Q: What does HSE06 give for Ca4AlSn3 (I4/mcm)?
A: The density of states N(E) averaged over approximately E_F ± 0.4 eV is 0.186 states/eV per atom.